Simulation summary

Calculations on the (010) surface of InGaAlAs3 (Imm2) (8.3 Å film) with HSE06@PBE yield a computed direct gap E$_{g}$,dir of 1.716 eV.
Calculations on an atomically thin sheet of SnPtS$_{4}$ (P2/m) (1-layer) with HSE06 yield a computed direct gap E$_{g}$,dir of 2.657 eV.